Computed values

C1 (CaF2-type) NiSi<sub>2</sub> with Ru substituted on Ni sites at the Σ11 (113)[1-10] symmetric tilt grain boundary, Ni substitutional site, 1.9 Å off the boundary plane, 1 solute/0.72 nm² by r²SCAN (remark: not checked against measurements) => solute segregation energy, referenced to a substitutional site in bulk NiSi<sub>2</sub> (negative values favour segregation) 0.69 eV